DFT results

Calculations on the reaction GeCl3* + H* → GeCl2* + HCl(g) (elimination from an adsorbed fragment; the group's Cl leaves with the other site's H) at neighbouring atoms of two dimers in one row (Ge-GeCl3 and Ge-H) on H-terminated Ge(001)-(2×1) except at the reaction site (2.56 nm² slab cell) with HSE06-D3(BJ)//r2SCAN+rVV10 (remark: not checked against measurements) yield a reaction energy to separated products at the most favourable site found of 1.45 eV.